With ωB97M-V//ωB97X-D3(BJ), we obtain for RuOBr₄⁻(g) → RuOBr₃(g) + Br⁻(g) (remark: not checked against measurements) a D(0 K) of 2.22 eV.

With ωB97M-V//ωB97X-D3(BJ), we obtain for the dissociation of gaseous GaCl₂(NC₄H₈)⁻ into GaCl₂⁻ and NC₄H₈ (ligand: pyrrolidino) (remark: not checked against measurements) a D(0 K) of 1.17 eV.